| formula | space group | case | functional | median vg of heat-carrying phonons along the direction of lowest κ [km/s] | median phonon scattering time for heat-carrying modes in the direction of poorest heat conduction [ps] |
|---|---|---|---|---|---|
| InGaS2 | I4/mcm | T = 300 K | DFT-r2SCAN | 1.5 | 9.9 |